DFT results

| Compound | Symmetry | Case | Theory | Remark | Result |
|---|---|---|---|---|---|
| bare NiAl(110) surface | - | surface Ni atom (bonded to 6 Al and 4 Ni, and to Si of the adsorbate; 0.1 Å below the adsorbate-free surface's top heavy atom; one of 2 alike) beside intact adsorbed SiCl2, adsorbed at an areal density of 1.08/nm² | r2SCAN on r2SCAN+rVV10 geometries | - | atoms-in-molecules (AIM) charge on Ni in the ground state -1.61 e; final-state Bader charge of Ni, including the core-hole charge -0.84 e |
| the reaction Rh(C2H4)2(acac)* → Rh(C2H4)(acac)* + C2H4* on Rh(111) | - | acac: acetylacetonate | harmonic transition-state theory on RPBE//rev-vdW-DF2 | it probably has a faster way to split; DFT didn't follow the whole path; the reactant is unbound in this method, so this means little | log10 of the forward rate constant in s⁻¹ at 200 °C 8.0; log10 of the forward rate constant in s⁻¹ at 300 °C 8.9; log10 of the forward rate constant in s⁻¹ at 400 °C 9.5 |
| tetragonal PbTiO3 | P4mm | interstitial Cr | r2SCAN | a lower state may be missing | Cr local moment for q = +4 (PAW sphere) 1.79 μB; Cr local moment for q = +3 (PAW sphere) 2.56 μB; Cr local moment for q = +2 (PAW sphere) 2.99 μB |
| H-passivated Ge(100)-2×1 surface made up of H–Ge–Ge–H dimers | - | band of the symmetric Hf-Cl stretch of Cl bonded to Hf (one mode per cell) at the reacting site after the step Ge-H* + HfCl4 → Ge-HfCl3* + HCl, simulation cell of 1.3 nm² | PBEsol | not checked against measurements; the product may have lower forms | surface-normal component of the infrared intensity per cell 14 km/mol |